According to r2SCAN, Li3YP2 (No. 164) has a density of 2.95 g cm⁻³, an energy relative to competing phases of -5 meV/atom and an atomization energy per atom of 3.76 eV/atom.
According to r2SCAN+rVV10, RaGeF4 (No. 39) has an atomic volume of 17.1 Å^3/atom.
At the r2SCAN+rVV10 level, ordered K0.5Na2.5Bi (No. 123) shows an atomic volume of 28.5 Å^3/atom.
According to PBE, Li2AuBi (No. 63) has a density of 8.15 g cm⁻³, an energy relative to competing phases of 31 meV/atom, an atomization energy per atom of 2.63 eV/atom and a Fermi-level density of states of 0.089 per eV per atom.
At the r2SCAN+rVV10 level, Li2BaGa2 (No. 139) shows an atomic volume of 23.7 Å^3/atom.
According to HSE06, magnesium hydride (MgH2) (No. 227) has a calculated band gap of 5.49 eV.
At the r2SCAN+U level, NiVF8 (No. 7) shows a calculated smallest direct gap of 1.52 eV.
According to r2SCAN+D4, Si2NH7 (No. 4) has a calculated band gap of 4.95 eV.
At the HSE06 level, barium carbonate (BaCO3) (No. 100) shows a calculated band gap of 5.43 eV.
At the r2SCAN+rVV10 level, La2CdPtO6 (P21/c) shows a formation energy from the elements of -2.43 eV/atom.
According to r2SCAN+rVV10, calcium cyanamide (CaCN2) (No. 166) has a calculated band gap of 3.92 eV.
According to HSE06, TlCa(NO2)3 (No. 8) has a calculated band gap of 4.25 eV.
At the PBE+U level, ferric oxide (Fe2O3) (No. 8) shows a density of 4.61 g cm⁻³. Experimentally, Fe2O3 (hematite, R-3c) has a density of 5200 kg/m³, or 5.2 g/cm³ (293 K).
According to r2SCAN, LiBe6H13 (No. 15) has a formation energy from the elements of -0.12 eV/atom.
At the a test of r2SCAN+U's magnetic order (no splitting calculated) level, FeOsO4 (No. 13) shows an average altermagnetic spin splitting (HSE06) of 0.000 eV.
At the r2SCAN+U level, cobalt trifluoride (CoF3) (No. 2) shows a largest site-resolved magnetic moment of 3.12 μ_B, a spontaneous magnetization of 0.00 T and an energy change from FM to the most stable non-FM ordering of -148 meV per magnetic atom. Experimentally, CoF3 (R-3c) has an ordered moment of 4.4 μB (for Co, 4.2 K).
According to HSE06, zinc-blende aluminum arsenide has a calculated smallest direct gap of 2.85 eV, a density of 3.69 g cm⁻³ and an energy relative to competing phases of -615 meV/atom. Experiment gives it a smallest direct gap of 2.95 eV (cubic) and a density of 3.76 g/cm³ (cubic, 300 K).
According to GW (G0W0 from r2SCAN), BeSiF6 (No. 148) has a calculated band gap of 14.26 eV.
According to r2SCAN, CaIn2Ge2 (No. 139) has a density of 5.60 g cm⁻³, an energy relative to competing phases of 179 meV/atom, an atomization energy per atom of 3.12 eV/atom and a Fermi-level density of states of 0.38 per eV per atom.
According to r2SCAN, barium uranate (BaUO4) (No. 57) has a density of 7.49 g cm⁻³, an energy relative to competing phases of -70 meV/atom and an atomization energy per atom of 6.59 eV/atom. Experiment gives it a density of 7.56 g/cm³ (orthorhombic, 298 K).
At the PBE level, hexagonal barium vanadium sulfide shows a net magnetic moment μ of 0.15 μB/atom.
At the HSE06 level, hexagonal cesium tetrafluoroaluminate shows a formation energy from the elements of -3.50 eV/atom.
According to r2SCAN, Tl4MoO5 (R3) has a density of 6.35 g cm⁻³, an energy relative to competing phases of 63 meV/atom and an atomization energy per atom of 4.13 eV/atom.
At the r2SCAN level, VO (Cmcm) shows a calculated smallest direct gap of 1.75 eV.